Relaxed structures from a DFT study of randomly placed Mg atoms on Al sites in IrAl (Pm-3m); 25.0 per 100 lattice sites, or 50% of the Al sites

They can include metastable forms, forms that only their symmetry keeps from distorting, and reference structures, such as a clean host or a free molecule. Many lattices were held, and may come from another functional. Learned potentials proposed many of the starting structures, and made any amorphous part.

A periodic cell (53 Al, 106 Ir and 53 Mg atoms), relaxed in PBEsol with the lattice free:
212
Lattice="0.0012 -12.1087 6.0622 3.0375 -6.0495 -12.1144 15.1833 3.0241 3.0279" pbc="T T T"
Mg 4.524 -7.547 -10.596
Ir 3.034 -12.082 -9.07
Ir 6.06 -9.088 -9.093
Ir 9.059 -6.091 -9.058
Ir 3.065 -9.144 -9.035
Ir 3.069 -6.08 -8.979
Ir 6.067 -6.116 -9.02
Ir 12.117 -6.012 -9.039
Al 4.568 -13.615 -7.583
Al 10.599 -10.567 -7.57
Al 4.555 -7.576 -7.586
Mg 10.627 -7.576 -7.584
Al 4.565 -4.538 -7.58
Mg 7.576 -4.541 -7.586
Al 10.597 -4.529 -7.572
Mg 13.715 -4.546 -7.565
Mg 16.742 -4.518 -7.565
Al 4.576 -10.591 -7.548
Mg 7.581 -10.614 -7.544
Al 7.608 -7.574 -7.539
Mg 13.666 -7.567 -7.55
Ir 3.014 -15.105 -6.129
Ir 6.033 -15.112 -6.083
Ir 2.993 -12.095 -6.11
Ir 6.026 -12.126 -6.089
Ir 3.03 -9.063 -6.086
Ir 9.147 -9.078 -6.052
Ir 6.014 -9.02 -6.115
Ir 9.089 -6.046 -6.053
Ir 12.079 -6.048 -6.053
Ir 3.123 -3.025 -6.075
Ir 9.036 -3.025 -6.058
Ir 12.156 -3.026 -6.062
Ir 9.176 -12.115 -6.031
Ir 12.077 -12.076 -6.021
Ir 12.106 -9.132 -5.989
Ir 15.276 -9.107 -6.021
Ir 3.086 -6.108 -6.035
Ir 15.296 -6.087 -6.02
Ir 6.02 -6.039 -6.046
Ir 6.047 -3.024 -6.034
Ir 15.191 -3.031 -5.985
Al 7.558 -13.619 -4.573
Al 13.676 -10.587 -4.566
Al 4.572 -7.578 -4.553
Al 10.621 -7.535 -4.57
Al 7.613 -4.569 -4.568
Mg 1.515 -4.516 -4.568
Mg 10.627 -1.531 -4.566
Al 13.66 -1.542 -4.569
Mg 4.548 -16.65 -4.529
Mg 7.567 -16.635 -4.531
Mg 4.538 -13.627 -4.541
Al 10.655 -13.628 -4.499
Mg 13.667 -13.63 -4.541
Mg 4.563 -10.618 -4.522
Mg 7.561 -10.566 -4.545
Al 10.607 -10.596 -4.511
Al 16.717 -10.588 -4.542
Mg 7.589 -7.574 -4.526
Al 16.703 -7.577 -4.532
Mg 13.673 -7.547 -4.537
Mg 13.644 -4.58 -4.516
Al 4.532 -4.539 -4.526
Mg 10.635 -4.5 -4.535
Al 16.694 -4.52 -4.543
Mg 16.703 -1.505 -4.522
Ir 15.26 -15.133 -3.082
Ir 9.103 -12.149 -3.084
Ir 12.171 -12.042 -3.069
Ir 3.026 -9.021 -3.101
Ir 9.202 -9.044 -3.058
Ir 3.053 -6.068 -3.057
Ir 6.048 -6.012 -3.061
Ir 6.101 -3.061 -3.123
Ir 3.033 -15.094 -2.967
Ir 6.063 -15.098 -2.961
Ir 9.093 -15.079 -3.015
Ir 12.082 -15.135 -3.011
Ir 2.967 -12.153 -3.047
Ir 6.107 -12.187 -3.006
Ir 15.205 -12.022 -3.043
Ir 12.147 -9.099 -3.04
Ir 15.239 -9.114 -3.018
Ir 6.002 -9.01 -3.03
Ir 12.048 -6.094 -2.992
Ir 15.316 -6.062 -3.012
Ir 9.116 -6.018 -3.014
Ir 9.073 -3.053 -3.015
Ir 3.028 -3.032 -3.039
Ir 12.148 -2.969 -2.962
Ir 15.186 -3.032 -3.006
Al 4.565 -13.604 -1.536
Al 7.618 -13.623 -1.504
Mg 10.645 -13.578 -1.479
Mg 13.685 -13.633 -1.536
Mg 16.712 -13.634 -1.484
Mg 1.55 -10.564 -1.496
Mg 4.553 -10.606 -1.524
Mg 7.586 -10.566 -1.537
Mg 10.616 -10.626 -1.508
Al 13.648 -10.573 -1.512
Al 16.721 -10.625 -1.516
Mg 1.518 -7.573 -1.489
Mg 7.594 -7.578 -1.519
Al 10.632 -7.606 -1.482
Mg 13.673 -7.551 -1.537
Al 16.713 -7.568 -1.487
Al 4.547 -7.539 -1.524
Al 1.551 -4.568 -1.533
Mg 13.667 -4.571 -1.532
Mg 4.545 -4.512 -1.524
Al 7.554 -4.536 -1.498
Al 10.664 -4.53 -1.523
Al 16.683 -4.507 -1.49
Al 1.543 -1.522 -1.516
Mg 4.572 -1.531 -1.533
Mg 7.559 -1.508 -1.503
Al 10.611 -1.488 -1.53
Al 13.694 -1.515 -1.504
Ir 9.149 -6.024 -0.1
Ir 9.155 -3.061 -0.095
Ir 3.062 -12.203 -0.039
Ir 6.099 -12.2 0.008
Ir 15.165 -12.026 0.018
Ir 9.153 -9.114 0.025
Ir 12.178 -9.093 0.023
Ir 15.188 -9.109 -0.017
Ir 3.106 -9.007 -0.004
Ir 6.045 -9.049 0.018
Ir 6.011 -6.05 -0.011
Ir 12.147 -6.059 0.009
Ir 15.191 -6.054 0.002
Ir 3.049 -6.016 0.026
Ir 2.999 -3.055 0.03
Ir 6.032 -3.061 0.035
Ir 12.18 -3.013 -0.012
Ir 15.169 -3.005 0.039
Ir 6.019 -0.052 0.049
Ir 12.207 -0.062 -0.004
Ir 3.004 -0.033 -0.026
Ir 9.16 -0.042 -0.038
Ir 9.048 -12.102 0.051
Ir 12.214 -12.048 0.055
Ir 15.178 -0.026 0.081
Mg 1.48 -13.63 1.504
Al 4.537 -13.61 1.532
Al 7.621 -13.633 1.537
Mg 1.538 -10.596 1.479
Mg 4.532 -10.608 1.507
Al 7.559 -10.564 1.501
Al 10.639 -10.597 1.527
Al 13.667 -10.583 1.538
Al 16.689 -10.6 1.535
Mg 1.506 -7.582 1.493
Al 13.667 -7.562 1.476
Mg 7.622 -7.532 1.478
Al 1.518 -4.535 1.514
Al 4.565 -4.547 1.521
Mg 7.613 -4.545 1.503
Mg 10.62 -4.547 1.547
Al 13.666 -4.543 1.487
Al 4.522 -1.506 1.506
Mg 7.621 -1.539 1.524
Al 13.654 -1.526 1.52
Mg 7.57 1.483 1.496
Mg 10.619 1.516 1.507
Al 13.663 1.506 1.498
Al 4.558 -7.575 1.551
Mg 10.602 -7.534 1.551
Mg 10.619 -1.532 1.557
Ir 6.103 -12.144 2.933
Ir 3.004 -12.144 3.045
Ir 9.121 -12.109 2.981
Ir 12.173 -12.135 3.012
Ir 15.125 -12.116 2.979
Ir 2.998 -9.054 3.048
Ir 6.099 -9.055 2.995
Ir 9.083 -9.12 3.006
Ir 12.199 -9.075 2.978
Ir 15.143 -9.074 2.964
Ir 12.243 -6.057 3.043
Ir 15.098 -6.052 3.029
Ir 2.992 -6.019 2.995
Ir 6.058 -6.048 3.025
Ir 5.994 -3.038 3.029
Ir 12.263 -3.043 3.047
Ir 15.164 -2.977 3.044
Ir 15.214 -0.053 2.989
Ir 12.253 -0.026 3.007
Ir 9.037 -6.053 3.121
Ir 9.086 -3.075 3.087
Al 1.549 -10.594 4.535
Mg 4.582 -10.597 4.54
Mg 4.552 -7.56 4.537
Al 7.573 -7.593 4.523
Al 13.681 -7.592 4.541
Al 13.666 -1.494 4.545
Mg 7.571 -10.631 4.569
Mg 10.649 -10.567 4.564
Mg 13.676 -10.6 4.55
Mg 10.634 -7.565 4.554
Mg 10.649 -4.55 4.558
Al 13.686 -4.542 4.552
Ir 6.084 -8.993 6.1
Ir 9.044 -9.021 6.056
Ir 12.242 -9.041 6.075
Ir 15.178 -9.047 6.112
Ir 15.15 -6.051 6.091
Ir 12.23 -6.029 6.086
Al 13.655 -7.549 7.598
Ir 15.198 -9.08 8.984

A periodic cell (53 Al, 106 Ir and 53 Mg atoms), relaxed in PBEsol with the lattice free:
212
Lattice="-3.0344 12.1171 6.0565 3.0372 -6.0562 12.1099 15.1749 3.0284 0.003" pbc="T T T"
Ir 0.089 0.036 0.035
Mg 4.58 1.501 1.515
Mg 7.578 1.519 1.491
Al 10.594 1.503 1.53
Al 7.612 4.549 1.545
Mg 10.635 4.546 1.527
Mg 13.642 4.513 1.502
Al 1.515 1.562 1.557
Ir 2.958 -0.025 3.005
Ir 6.147 -0.007 3.032
Ir 9.095 2.967 3.045
Ir 15.219 3.032 3.043
Ir 3.043 3.087 3.044
Ir 6.073 3.081 3.039
Ir 0.007 6.008 3.032
Ir 3.059 6.038 3.014
Ir 6.007 6.008 2.975
Ir 9.1 6.054 2.972
Ir -0.026 3.05 3.068
Ir 12.105 2.996 3.073
Ir 12.211 6.092 3.052
Mg 4.586 -1.51 4.515
Mg 1.545 1.526 4.549
Mg 4.542 1.484 4.519
Al 7.561 1.516 4.523
Al 1.516 4.549 4.543
Al 4.582 4.546 4.548
Al 13.654 4.514 4.517
Mg 10.599 4.568 4.537
Mg -1.519 7.59 4.502
Mg 1.536 7.589 4.543
Mg 4.544 7.565 4.547
Mg 7.57 7.555 4.535
Mg 7.612 10.568 4.537
Al 1.516 -1.507 4.562
Al 10.638 1.536 4.558
Mg 13.657 1.513 4.551
Mg 7.612 4.567 4.578
Mg 10.621 7.545 4.563
Al 13.637 7.597 4.583
Mg 10.623 10.601 4.555
Ir 12.048 -0.034 6.036
Ir 15.171 -0.002 6.001
Ir -0.025 3.01 6.029
Ir 0.014 6.053 6.045
Ir 3.044 0.013 6.112
Ir 6.112 0.026 6.124
Ir 9.116 0.009 6.08
Ir 9.118 2.935 6.083
Ir 6.051 2.998 6.076
Ir 3.068 3.057 6.077
Ir 12.112 3.051 6.093
Ir 15.167 3.088 6.063
Ir 3.056 6.023 6.079
Ir 6.021 6.046 6.125
Ir 12.179 6.015 6.101
Ir -0.009 9.04 6.137
Ir 9.103 9.015 6.134
Ir 3.089 9.076 6.112
Ir 6.022 9.081 6.124
Ir 12.175 9.056 6.096
Ir 3.103 12.04 6.05
Ir 6.068 12.104 6.051
Ir 12.205 12.111 6.12
Ir -0.063 12.161 6.08
Ir 9.031 12.171 6.062
Ir 9.134 6.069 6.166
Al 4.539 -1.532 7.549
Al 1.525 1.525 7.542
Mg 1.495 -1.515 7.599
Al 7.592 -1.506 7.568
Al 10.635 -1.512 7.557
Al 4.544 1.516 7.56
Al 7.585 1.536 7.593
Al 10.651 1.511 7.566
Mg 13.659 1.501 7.571
Mg 1.502 4.534 7.564
Al 4.542 4.541 7.573
Mg 7.591 4.534 7.59
Al 10.597 4.532 7.551
Al 13.662 4.545 7.579
Al 1.534 7.571 7.57
Al 4.555 7.558 7.552
Al 7.583 7.568 7.57
Al 10.665 7.589 7.566
Mg 13.688 7.563 7.611
Al -1.514 10.602 7.552
Mg 1.52 10.616 7.579
Al 4.583 10.614 7.604
Mg 7.597 10.591 7.575
Mg 10.584 10.633 7.565
Al 13.64 10.56 7.586
Mg 10.625 13.627 7.589
Ir 9.125 -2.984 8.996
Ir 6.043 -0.02 9.012
Ir 9.123 0.008 9.024
Ir 6.01 3.034 9.03
Ir 3.108 9.023 9.04
Ir -0.042 9.084 9.043
Ir 3.134 -2.988 9.124
Ir 6.066 -2.993 9.06
Ir 3.063 0.043 9.062
Ir 12.02 0.005 9.082
Ir 15.172 -0.005 9.086
Ir 0.038 2.967 9.101
Ir 3.029 3.035 9.081
Ir 9.176 2.997 9.056
Ir 12.094 3.082 9.077
Ir 15.172 3.138 9.084
Ir 3.091 6.043 9.086
Ir 12.09 5.999 9.084
Ir 0.053 6.09 9.055
Ir 6.032 6.103 9.098
Ir 9.154 6.1 9.101
Ir 6.09 9.029 9.111
Ir 12.072 9.089 9.091
Ir 6.097 12.128 9.131
Ir 12.192 12.109 9.093
Ir 9.095 9.038 9.16
Ir 9.047 12.101 9.157
Al 4.566 -4.562 10.561
Al 4.562 -1.478 10.627
Mg 7.58 -1.497 10.587
Al 10.612 -1.524 10.596
Mg 13.661 -1.493 10.599
Mg 16.672 -1.525 10.615
Al 1.548 1.496 10.621
Mg 4.573 1.513 10.593
Mg 7.56 1.513 10.585
Al 10.617 1.509 10.616
Mg 13.662 1.507 10.566
Mg 16.686 1.511 10.58
Al 4.581 4.522 10.591
Mg 7.584 4.529 10.587
Al 10.597 4.545 10.619
Al 13.658 4.549 10.619
Al 1.507 4.565 10.589
Al 7.592 7.548 10.6
Mg 1.519 7.605 10.62
Al 4.538 7.595 10.598
Al 10.644 7.578 10.594
Mg 13.647 7.585 10.554
Mg 4.557 10.591 10.611
Al 7.556 10.589 10.584
Al 10.639 10.63 10.601
Mg 13.682 10.571 10.621
Ir 12.14 3.038 12.037
Ir 15.176 6.058 12.039
Ir 15.094 -3.088 12.122
Ir 3.088 -3.026 12.114
Ir 6.028 -3.021 12.106
Ir 12.129 -3.017 12.105
Ir 9.132 -2.925 12.139
Ir 3.038 0.011 12.107
Ir 9.114 -0.005 12.124
Ir 12.076 0.005 12.098
Ir 9.127 3.01 12.064
Ir 15.176 3.038 12.1
Ir 3.056 3.061 12.059
Ir 0.006 5.992 12.099
Ir 3.128 6.035 12.068
Ir 6.04 6.127 12.092
Ir 9.127 6.144 12.08
Ir 12.109 6.076 12.068
Ir 12.066 9.037 12.105
Ir 6.11 9.069 12.126
Ir 9.063 9.079 12.091
Ir 0.007 9.162 12.107
Ir 6.076 0.014 12.167
Ir 15.175 0.069 12.18
Ir 6.017 3.04 12.151
Ir 3.114 9.09 12.164
Mg 4.548 -1.515 13.634
Al 7.556 -1.534 13.6
Mg 1.498 1.538 13.631
Al 4.533 1.484 13.621
Al 7.608 1.544 13.623
Mg 10.607 1.543 13.636
Al 13.639 1.511 13.611
Al 16.735 1.516 13.602
Mg 1.54 4.549 13.625
Mg 10.624 4.532 13.638
Mg 13.653 4.548 13.627
Al 4.566 4.559 13.63
Mg 7.613 4.565 13.577
Mg 1.509 7.558 13.592
Al 4.541 7.584 13.648
Al 7.59 7.557 13.644
Al 10.608 7.577 13.621
Al 13.666 7.583 13.607
Mg 10.618 10.624 13.633
Mg 13.668 10.616 13.623
Ir 15.208 2.939 15.106
Ir 3.114 3.025 15.06
Ir 6.076 3.035 15.079
Ir 9.041 3.038 15.144
Ir 12.184 2.988 15.111
Ir 0.005 6.066 15.142
Ir 3.086 6.102 15.104
Ir 6.075 6.067 15.073
Ir 9.098 6.114 15.135
Ir 12.11 6.138 15.104
Ir 15.131 6.103 15.1
Ir 12.099 9.021 15.107
Ir 9.062 9.082 15.103
Mg 1.547 4.521 16.627
Al 7.587 4.537 16.62
Al 10.599 7.58 16.639
Mg 4.537 4.54 16.679
Mg 4.593 7.589 16.679
Mg 7.558 7.587 16.666
Mg 13.681 7.587 16.697

A periodic cell (53 Al, 106 Ir and 53 Mg atoms), relaxed in PBEsol with the lattice free:
212
Lattice="0.0013 -6.0729 12.1122 -9.0935 9.0978 6.0495 -12.117 -9.0928 -3.021" pbc="T T T"
Mg -13.592 -7.56 -1.483
Mg -10.615 -7.584 -1.511
Ir -12.089 -9.207 -0.026
Ir -15.147 -6.066 0.001
Ir -12.099 -5.961 0.033
Ir -9.156 -5.987 0
Ir -9.111 -3 -0.027
Ir -6.093 -3.001 0.037
Mg -13.622 -7.614 1.522
Mg -10.6 -7.604 1.49
Al -13.677 -4.552 1.503
Mg -7.56 -4.574 1.504
Mg -16.677 -4.533 1.494
Al -10.567 -4.529 1.541
Al -4.531 -4.548 1.495
Mg -13.64 -1.498 1.533
Mg -10.639 -1.498 1.532
Al -7.573 -1.517 1.532
Mg -4.539 -1.525 1.491
Al -1.542 -1.527 1.539
Al -4.544 1.508 1.533
Ir -12.082 -6.048 2.998
Ir -12.132 -3.102 2.959
Ir -9.044 -3.058 2.998
Ir -15.154 0.05 3.029
Ir -9.085 -0.009 3.031
Ir -6.034 -0.035 2.995
Ir -3.048 -0.041 2.997
Ir -6.066 3.037 3.025
Ir -12.066 -9.18 3.089
Ir -9.106 -9.141 3.054
Ir -9.075 -6.076 3.082
Ir -15.181 -6.039 3.063
Ir -6.02 -6.038 3.102
Ir -15.175 -3.064 3.061
Ir -6.019 -3.067 3.061
Ir -3.05 -3.075 3.066
Ir -18.185 -3.04 3.093
Ir -18.151 -0.028 3.059
Ir -12.154 0.086 3.065
Ir -9.111 3.075 3.064
Mg -13.622 -7.562 4.537
Al -10.631 -7.563 4.509
Al -7.574 -7.599 4.534
Al -7.589 -4.527 4.548
Al -4.535 -4.545 4.544
Al -19.694 -1.532 4.512
Al -16.631 -1.51 4.514
Mg -13.609 -1.541 4.548
Mg -10.61 -1.545 4.524
Mg -7.573 -1.496 4.549
Al -4.547 -1.5 4.541
Al -10.571 1.515 4.52
Mg -7.55 1.49 4.531
Mg -4.55 1.522 4.549
Mg -13.627 4.577 4.519
Al -7.573 4.553 4.549
Al -13.656 -10.596 4.556
Al -10.572 -10.628 4.555
Mg -13.614 -4.562 4.569
Al -16.676 -4.548 4.556
Mg -10.607 -4.525 4.57
Mg -1.524 -1.521 4.556
Al -13.66 1.516 4.574
Mg -16.705 1.555 4.572
Mg -10.621 4.543 4.576
Ir -12.125 -12.127 6
Ir -15.184 -9.063 6.033
Ir -12.054 -9.137 6.038
Ir -9.159 -9.076 6.035
Ir -9.073 -6.128 6.003
Ir -6.016 -6.028 5.992
Ir -6.017 -3.058 6.035
Ir -15.186 -0.033 6.024
Ir -9.151 9.04 6.037
Ir -15.218 -6.066 6.066
Ir -12.083 -6.102 6.096
Ir -3.018 -3.09 6.064
Ir -18.196 -3.013 6.072
Ir -15.218 -3.04 6.063
Ir -12.121 -3.039 6.129
Ir -9.04 -2.999 6.09
Ir -18.181 -0.128 6.056
Ir -3.057 -0.05 6.081
Ir -9.108 0.015 6.148
Ir -6.061 -0.01 6.124
Ir -12.057 0.051 6.057
Ir -15.083 3.043 6.058
Ir -12.114 2.982 6.069
Ir -9.086 2.972 6.068
Ir -6.067 3.03 6.124
Ir -12.083 6.09 6.094
Ir -9.086 6.109 6.057
Mg -16.682 1.539 7.539
Al -4.531 1.493 7.545
Mg -13.667 -10.584 7.583
Al -10.602 -10.627 7.558
Al -16.658 -7.569 7.568
Mg -13.632 -7.591 7.553
Al -10.601 -7.57 7.573
Mg -7.559 -7.566 7.57
Mg -4.522 -7.571 7.592
Mg -16.699 -4.561 7.572
Al -13.645 -4.562 7.572
Mg -10.551 -4.565 7.566
Mg -7.59 -4.582 7.591
Al -4.565 -4.55 7.574
Al -1.513 -4.57 7.561
Al -19.713 -1.513 7.58
Al -16.653 -1.523 7.594
Mg -13.64 -1.485 7.576
Al -10.622 -1.527 7.572
Al -7.542 -1.534 7.559
Mg -4.547 -1.539 7.601
Mg -13.657 1.493 7.578
Al -10.619 1.543 7.575
Al -7.582 1.53 7.553
Mg -10.581 4.536 7.565
Mg -7.609 4.537 7.583
Ir -12.096 -12.095 9.037
Ir -9.12 -12.097 9.044
Ir -15.192 -3.064 9.047
Ir -2.994 -3.103 9.048
Ir -12.062 -9.068 9.095
Ir -9.162 -9.074 9.101
Ir -6.088 -9.054 9.117
Ir -15.186 -8.996 9.106
Ir -18.227 -6.072 9.105
Ir -15.192 -6.079 9.106
Ir -12.104 -6.092 9.105
Ir -9.145 -6.126 9.141
Ir -6.019 -6.029 9.114
Ir -2.988 -5.989 9.106
Ir -12.092 -3.066 9.055
Ir -18.246 -3.045 9.083
Ir -9.077 -2.954 9.081
Ir -6.063 -3.024 9.083
Ir -15.191 0.028 9.1
Ir -9.06 0.031 9.07
Ir -6.12 0.047 9.09
Ir -12.056 0.064 9.076
Ir -12.11 3.033 9.135
Ir -9.097 2.978 9.148
Ir -6.085 2.977 9.096
Ir -9.071 6.055 9.128
Mg -13.662 -10.628 10.554
Al -10.612 -10.616 10.588
Mg -7.555 -10.634 10.587
Al -16.674 -7.589 10.626
Al -13.631 -7.57 10.594
Al -10.62 -7.597 10.631
Al -7.552 -7.584 10.586
Mg -4.519 -7.596 10.61
Al -4.562 -4.563 10.595
Al -19.7 -4.546 10.62
Al -16.648 -4.525 10.569
Mg -13.637 -4.529 10.585
Al -10.604 -4.523 10.594
Mg -7.598 -4.549 10.595
Al -1.479 -4.531 10.618
Mg -16.651 -1.531 10.627
Mg -13.639 -1.543 10.593
Mg -10.634 -1.502 10.588
Al -7.565 -1.53 10.62
Mg -4.529 -1.508 10.593
Al -13.623 1.499 10.587
Al -10.6 1.499 10.623
Al -7.584 1.517 10.596
Al -7.559 4.543 10.574
Al -10.602 4.568 10.574
Ir -18.155 -6.031 12.022
Ir -15.114 -9.063 12.078
Ir -12.107 -9.113 12.073
Ir -12.126 -6.069 12.055
Ir -9.091 -6.128 12.063
Ir -6.062 -6.067 12.113
Ir -2.993 -6.052 12.081
Ir -15.181 -6.046 12.083
Ir -18.214 -3.061 12.082
Ir -15.192 -3.126 12.147
Ir -12.095 -3.058 12.145
Ir -6.032 -3.063 12.072
Ir -3.057 -3.132 12.068
Ir -9.121 -2.988 12.079
Ir -12.093 0.039 12.082
Ir -9.06 0.04 12.074
Ir -15.145 0.076 12.053
Ir -6.088 0.093 12.073
Ir -12.103 3.088 12.062
Ir -9.067 3.066 12.082
Ir -9.078 6.017 12.131
Mg -16.66 -7.603 13.625
Mg -19.699 -4.585 13.638
Al -13.606 -4.562 13.601
Mg -10.571 -4.574 13.621
Mg -7.603 -4.533 13.615
Mg -16.653 -1.487 13.617
Mg -13.654 -1.495 13.618
Al -10.604 -1.519 13.632
Mg -7.557 -1.534 13.604
Mg -4.544 -1.517 13.602
Mg -10.612 1.529 13.611
Al -7.61 1.499 13.641
Al -16.7 -4.564 13.658
Ir -15.12 -3.119 15.107
Ir -12.118 -3.081 15.145
Ir -12.052 -0.001 15.132
Ir -9.081 0.001 15.135
Ir -6.089 0.03 15.096
Ir -9.111 3.064 15.093
Al -10.601 1.491 16.621
Mg -7.55 1.536 16.639
